Compound, Case, Functional, Remark, Shortest distance from the molecule's Ta to the surface's N [Å], Shortest distance from the molecule's N to the surface's Ti [Å], Elongation of the molecule's most stretched Ta-N bond on adsorption [%], Net Bader charge of the adsorbed molecule [e]
bare TiN(100), "pentakis(dimethylamido)tantalum adsorbed, 1.16 nm² cell", r²SCAN+rVV10, crowded by its periodic images, 2.21, 2.19, 17, -0.59